When an arsenic substitutional on cadmium (AsCd) in L12 Pt3Cd (1 out of 8) is calculated with PBEsol, the substitution energy is 0.2 eV.
We ran MACE-MPA-0 (machine-learned potential) on a hafnium substitutional on silicon (HfSi) in CsCl-type SiRu [Pm-3m, no. 221] (1 out of 16) and found that its substitution energy is -0.7 eV.
When a silicon substitutional on gallium (SiGa) (site 2 of 2) in GaAlAs2 [Cm, no. 8] (1 out of 9) is calculated with LDA (remark: doubtful: it includes the strain energy of another functional's geometry), the substitution energy is 1.5 eV.
We ran PET-OMAD-S+D3(BJ) (machine-learned potential) on a boron substitutional on carbon (BC) (site 2 of 5) in SiC [P3m1, no. 156] (1 out of 20) and found that its substitution energy is 2.1 eV.
We ran PBEsol on a magnesium substitutional on lithium (MgLi) in ilmenite-type LiNbO3 [R-3, no. 148] (1 out of 8) and found that its substitution energy is 0.1 eV.
When a phosphorus substitutional on carbon (PC) in LiC [Immm, no. 71] (1 out of 16) is calculated with revPBE (remark: doubtful: it includes the strain energy of another functional's geometry), the substitution energy is 1.4 eV.
We ran MS2 on a chlorine substitutional on sulfur (ClS) in pyrite CuS2 (1 out of 16) (remark: doubtful: it includes the strain energy of another functional's geometry) and found that its substitution energy is 0.6 eV.
When N substituting for O (site 6 of 6) in InGa3O6 [Cm] (1 in 18) is calculated with r2SCAN, the substitution energy is 4.5 eV.
When an indium substitutional on cadmium (InCd) in CdZn3Se4 [P-43m, no. 215] (1 out of 4) is calculated with PBEsol, the substitution energy is 1.1 eV.
We ran rev-vdW-DF2 on an indium substitutional on tin (InSn) in AgSn2 [Fm-3m, no. 225] (1 out of 16) (remark: doubtful: it includes the strain energy of another functional's geometry) and found that its substitution energy is -0.1 eV.
When Sb substituting for Ge (6-fold site) in Ge3Si3N8 [Imm2] (1 in 6) is calculated with PBEsol (remark: doubtful: two programs disagree under PBEsol), the substitution energy is 3.6 eV.
When a sulfur substitutional on chlorine (SCl) in a sheet of CdCl2 (1 out of 24) is calculated with PET-OMat-S (machine-learned potential), the substitution energy is 2.2 eV.
We ran r2SCAN on a niobium substitutional on tungsten (NbW) in WO3 [Im-3, no. 204] (1 out of 8) (remark: doubtful: it includes the strain energy of another functional's geometry) and found that its substitution energy is -0.1 eV.
When S substituting for As (site 2 of 4) in Ge3As4 [P31c] (1 in 16) is calculated with PBE (remark: doubtful: it includes the strain energy of another functional's geometry), the substitution energy is 0.1 eV.
We ran PET-OMat-S+D3(BJ) (machine-learned potential) on a tin substitutional on aluminum (SnAl) (site 2 of 2) in defect chalcopyrite CdAl2Te4 (1 out of 10) and found that its substitution energy is 1.1 eV.
When In substituting for Cd in cubic perovskite CsCdF3 [Pm-3m] (1 in 7) is calculated with LDA (remark: doubtful: it includes the strain energy of another functional's geometry), the substitution energy is 0.0 eV.
We ran PBEsol on an arsenic substitutional on silicon (AsSi) in CaF2-type NiSi2 (1 out of 16) (remark: doubtful: it includes the strain energy of another functional's geometry) and found that its substitution energy is 0.9 eV.
When a hafnium substitutional on manganese (HfMn) in MnB2 [P6/mmm, no. 191] (1 out of 8) is calculated with PBEsol, the substitution energy is -0.9 eV.
We ran r2SCAN on a zinc substitutional on aluminum (ZnAl) (14-fold site) in IrCu2Al3 [C2/m, no. 12] (1 out of 12) (remark: doubtful: it includes the strain energy of another functional's geometry) and found that its substitution energy is 0.3 eV.
We ran r2SCAN+rVV10 on a chlorine substitutional on sulfur (ClS) (next to 3 W) in WMoS4 [P-6m2, no. 187] (1 out of 16) (remark: doubtful: it includes the strain energy of another functional's geometry) and found that its substitution energy is 1.6 eV.
When an antimony substitutional on tin (SbSn) in SnSi2Ge3 [I-4m2, no. 119] (1 out of 5) is calculated with LDA, the substitution energy is 0.6 eV.
When Al substituting for Cd in CdMgS2 [P3m1] (1 in 9) is calculated with SevenNet-l3i5 (machine-learned potential), the substitution energy is -1.0 eV.
When Mg substituting for Cu in stannite CuZn2GaSe4 [I-42m] (1 in 4) is calculated with SevenNet-l3i5 (machine-learned potential), the substitution energy is -1.6 eV.
When a boron substitutional on germanium (BGe) in Ge3N4 [I-43d, no. 220] (1 out of 12) is calculated with PBEsol, the substitution energy is 0.2 eV.
When Ga substituting for Sn in SnSi3 [P-4m2] (1 in 8) is calculated with PBEsol, the substitution energy is -0.1 eV.
When a titanium substitutional on bismuth (TiBi) (next to 1 Se and 5 Te) in Bi3SbSeTe5 [P1, no. 1] (1 out of 9) is calculated with r2SCAN+rVV10 (remark: doubtful: it includes the strain energy of another functional's geometry), the substitution energy is -1.3 eV.
We ran PBE on a hafnium substitutional on lanthanum (HfLa) in LaAgO2 [R-3m, no. 166] (1 out of 7) (remark: doubtful) and found that its substitution energy is 0.9 eV.
When an indium substitutional on gallium (InGa) (9-fold site) in Ti5Ga4 [P63/mcm, no. 193] (1 out of 16) is calculated with PBEsol, the substitution energy is 0.6 eV.
When a bismuth substitutional on germanium (BiGe) (site 1 of 3) in SnGe3Si2N8 [Pm, no. 6] (1 out of 6) is calculated with PET-OMat-S (machine-learned potential), the substitution energy is 4.3 eV.
When a nitrogen substitutional on oxygen (NO) (site 6 of 9) in rhombohedral alite (Ca3SiO5) (1 out of 15) is calculated with r2SCAN, the substitution energy is 5.8 eV.
When a cadmium substitutional on aluminum (CdAl) (site 3 of 3) in ZrAl3 [C2/m, no. 12] (1 out of 24) is calculated with PBE, the substitution energy is 0.8 eV.
When a selenium substitutional on carbon (SeC) in hexagonal WC (doped at 1 in 18, biaxially strained by -3% in the (0001) plane) is calculated with PBEsol (remark: doubtful: it includes the strain energy of another functional's geometry), the substitution energy is 4.4 eV.